Computed values

## Mn3Ga (P63/mmc, No. 194)
DFT (PBEsol) results
magnetic moment: 0.78 μB per atom
experimental value: Mn3Ga (tetragonal D0_22, I4/mmm): saturation moment per atom 0.25 μB (approximate value)

## Fe2Pd3Ni3 (Pm, No. 6), +0.75% (001) biaxial strain
AM05 results
magnetic moment: 1.05 μB per atom

## Ba2UMnS6 (Fm-3m, No. 225), [110] axis strained uniaxially by +0.5%
TASK results
magnetic moment: 0.50 μB per atom

## Mn2SnSe4 (I-42m, No. 121), using the Mn2GeSe4 cell parameters
MVS results
magnetic moment: 0.00 μB per atom

## NaSmSe2 (R-3m)
mBEEF results
magnetic moment: 1.25 μB per atom

## TiMn2In (P4/mmm, No. 123)
rSCAN results
remark: doubtful
magnetic moment: 0.89 μB per atom

## ScNbMnFe (P42/mmc), +3% biaxial strain in the (001) plane
AM05 results
magnetic moment: 0.14 μB per atom

## AgAu2Fe4 (Cmmm, No. 65)
DFT (r2SCAN) results
magnetic moment: 1.62 μB per atom

## CsMnCl3 (Pm-3m, No. 221), +1.5% (001) biaxial strain
hybrid DFT (HSE06) results
magnetic moment: 0.00 μB per atom

## Cu2ZnO4 (Fd-3m, No. 227)
AM05+U+SOC results
magnetic moment: 0.57 μB per atom

## Gd2B3C2 (Cmmm, No. 65), [001] axis strained uniaxially by +1.5%
r2SCAN-L results
magnetic moment: 2.04 μB per atom

## LuPt2Ni (P4/mmm)
PBEsol+SOC results
magnetic moment: 0.09 μB per atom

## CoPd7 (Fm-3m)
TM results
magnetic moment: 0.56 μB per atom

## Hf2CrPt (P4/mmm, No. 123)
DFT (PBEsol) results
magnetic moment: 0.12 μB per atom

## cubic double perovskite Sr2CrTaO6, ferromagnetic
LAK results
magnetic moment: 0.30 μB per atom

## CrPt5 (Cmmm)
DFT-LDA results
magnetic moment: 0.37 μB per atom